Simulation summary

When MgZrN$_{2}$ (P3m1) is calculated with DFT (r2SCAN), the density is 4.691 g/cm³, the mean distance to the nearest neighbour is 2.085 Å, the lattice constant a is 3.283 Å, the lattice constant c is 5.444 Å and the mean distance from the Mg site to its 4 nearest neighbours is 2.128 Å.
When Sn$_{7}$S$_{5}$Se$_{2}$ (R$\bar{3}$m) is calculated with DFT (r2SCAN), the density is 5.397 g/cm³, the mean distance to the nearest neighbour is 2.923 Å, the lattice constant a is 4.151 Å, the lattice constant c is 71.09 Å and the mean distance from the Sn site to its 6 nearest neighbours is 2.934 Å.
We ran DFT (r2SCAN) on Nb$_{3}$C$_{4}$ (Immm) and found that its density is 7.415 g/cm³, its mean distance to the nearest neighbour is 1.999 Å, its lattice constant a is 2.953 Å, its lattice constant b is 3.800 Å, its lattice constant c is 13.04 Å and its mean distance from the C site to its first shell of neighbours is 2.053 Å.
We ran DFT (r2SCAN) on Cu3Au-type Ni$_{3}$Sn (-1% biaxial strain in the (001) plane) and found that its density is 9.824 g/cm³, its mean distance to the nearest neighbour is 2.584 Å, its shortest distance from Ni to its first shell of neighbours is 2.584 Å, its longest distance from Ni to its first shell of neighbours is 2.611 Å and its strain normal to the (001) plane is 1.067 %.
When intermetallic La2TbAg (P4/mmm) is calculated with DFT (PBEsol), the density is 7.783 g/cm³, the mean distance to the nearest neighbour is 3.301 Å, the lattice constant a is 3.715 Å, the lattice constant c is 8.418 Å and the shortest distance from Ag to another atom is 3.231 Å.
We ran DFT (r2SCAN) on Sb$_{2}$GaP$_{2}$As (I4mm) and found that its density is 5.631 g/cm³, its mean distance to the nearest neighbour is 2.570 Å, its lattice constant a is 3.867 Å, its lattice constant c is 17.75 Å and its mean distance from the Sb site to its 6 nearest neighbours is 2.842 Å.
We ran DFT (PBEsol) on Mn$_{2}$FeSn (P4/mmm) and found that its density is 8.906 g/cm³, its mean distance to the nearest neighbour is 2.652 Å, its lattice constant a is 3.772 Å, its lattice constant c is 3.728 Å and its mean distance from the Sn site to its 12 nearest neighbours is 2.657 Å.
We ran DFT (PBEsol) on CdH2 (Pbcn) and found that its density is 5.620 g/cm³, its mean distance to the nearest neighbour is 1.929 Å, its lattice constant a is 4.619 Å, its lattice constant b is 5.767 Å, its lattice constant c is 5.077 Å and its mean distance from the Cd site to its 6 nearest neighbours is 2.033 Å.
We ran DFT (r2SCAN) on ordered Mg$_{0.5}$Zn$_{0.5}$O (Pna2$_{1}$) and found that its density is 4.274 g/cm³, its mean distance to the nearest neighbour is 1.964 Å, its lattice constant a is 5.645 Å, its lattice constant b is 6.492 Å and its lattice constant c is 5.161 Å.
When Ta3CoAu2Zn6 (Cmmm) is calculated with DFT (r2SCAN) (remark: not the ground state), the density is 12.67 g/cm³, the mean distance to the nearest neighbour is 2.679 Å, the lattice constant a is 4.032 Å, the lattice constant b is 12.11 Å, the lattice constant c is 7.451 Å and the mean distance from the Co site to its 12 nearest neighbours is 2.709 Å.
When AuSnSb (P2$_{1}$3) (+3% biaxial strain in the (001) plane) is calculated with DFT (r2SCAN), the density is 9.370 g/cm³, the mean distance to the nearest neighbour is 2.801 Å, the shortest distance from Sb to its first shell of neighbours is 2.800 Å, the longest distance from Sb to its first shell of neighbours is 2.909 Å and the strain normal to the (001) plane is -2.270 %.
We ran DFT (PBEsol) on Nb$_{5}$WSi$_{4}$ (P4/mmm) and found that its density is 8.130 g/cm³, its mean distance to the nearest neighbour is 2.722 Å, its lattice constant a is 3.317 Å, its lattice constant c is 14.13 Å and its mean distance from the Si site to its 8 nearest neighbours is 2.726 Å.
When Al$_{2}$Ga$_{2}$N$_{2}$PAs (Amm2) (Amm2 order with 50% unlike pairs) is calculated with DFT (r2SCAN), the density is 4.357 g/cm³, the mean distance to the nearest neighbour is 2.078 Å, the lattice constant a is 7.048 Å, the lattice constant b is 7.098 Å and the lattice constant c is 9.973 Å.
We ran DFT (r2SCAN) on Hf$_{2}$IrSi$_{2}$ (C2/m) and found that its density is 12.27 g/cm³, its mean distance to the nearest neighbour is 2.516 Å, its lattice constant a is 10.02 Å, its lattice constant b is 3.964 Å, its lattice constant c is 9.391 Å and its β of the conventional cell is 118.6 °.
We ran DFT (r2SCAN) on KBaMo$_{6}$Se$_{6}$ (P$\bar{6}$) and found that its density is 6.349 g/cm³, its mean distance to the nearest neighbour is 2.751 Å, its lattice constant a is 9.076 Å, its lattice constant c is 4.495 Å and its mean distance from the Se site to its 4 nearest neighbours is 2.697 Å.
We ran DFT (r2SCAN) on PdPtAgZn (I4/mmm) and found that its density is 13.08 g/cm³, its mean distance to the nearest neighbour is 2.659 Å, its lattice constant a is 4.121 Å, its lattice constant c is 14.20 Å and its mean distance from the Ag site to its 12 nearest neighbours is 2.868 Å.
When Zr3CN2 (P-3m1) is calculated with DFT (r2SCAN), the density is 6.991 g/cm³, the mean distance to the nearest neighbour is 2.300 Å, the lattice constant a is 3.218 Å and the lattice constant c is 16.61 Å.
When AlCo (Pnma) is calculated with DFT (r2SCAN), the density is 6.102 g/cm³, the mean distance to the nearest neighbour is 2.431 Å, the lattice constant a is 4.699 Å, the lattice constant b is 4.049 Å, the lattice constant c is 4.916 Å and the mean distance from the Al site to its 11 nearest neighbours is 2.545 Å. In the lab, AlCo (B2, Pm-3m) shows a density of 6.14 g/cm³ (from lattice parameters).
We ran DFT (r2SCAN) on Sc$_{6}$Sn$_{2}$C (P$\bar{3}$m1) and found that its density is 4.616 g/cm³, its mean distance to the nearest neighbour is 2.445 Å, its lattice constant a is 6.393 Å, its lattice constant c is 5.277 Å and its mean distance from the C site to its 6 nearest neighbours is 2.230 Å.
When Mo$_{2}$CrRuN$_{4}$ (P3m1) (P3m1 order with 9% unlike pairs) is calculated with DFT (r2SCAN), the density is 8.650 g/cm³ and the mean distance to the nearest neighbour is 2.061 Å.
We ran DFT (PBEsol) on Ce$_{2}$LiCuO$_{2}$S$_{2}$ (P2$_{1}$/m) and found that its density is 5.934 g/cm³, its mean distance to the nearest neighbour is 2.335 Å, its lattice constant a is 7.696 Å, its lattice constant b is 3.854 Å, its lattice constant c is 8.431 Å and its β of the conventional cell is 90.17 °.
We ran hybrid DFT (HSE06) on Ti3Pt2NiSi3 (Cc) and found that its density is 7.902 g/cm³, its mean distance to the nearest neighbour is 2.439 Å, its lattice constant a is 7.032 Å, its lattice constant b is 12.19 Å, its lattice constant c is 7.034 Å and its β of the conventional cell is 109.4 °.
When CO2 (P6222) is calculated with hybrid DFT (HSE06), the density is 3.071 g/cm³, the mean distance to the nearest neighbour is 1.377 Å, the lattice constant a is 4.233 Å, the lattice constant c is 4.601 Å and the mean distance from the C site to its 4 nearest neighbours is 1.377 Å. When CO2 (dry ice, Pa-3) is measured, the density is 1.563 g/cm³.
When Sc4AuCu2Zn (R-3m) is calculated with DFT (r2SCAN), the density is 6.568 g/cm³, the mean distance to the nearest neighbour is 2.804 Å, the lattice constant a is 4.663 Å, the lattice constant c is 22.93 Å and the mean distance from the Au site to its 8 nearest neighbours is 2.863 Å.